Task: estimate the MGGAC result for a Fe₅Pt₃Pd₂(101) slab (P4/mmm) (t_film = 10.6 Å).
Answer: net moment 1.80 μB per atom

Q: What does HSE give for a Cu₂Al₅(101) slab (I4/mmm) (t_film = 8.3 Å) (remark: doubtful: it includes the strain energy of another functional's geometry)?
A: The surface energy is 1.17 J/m².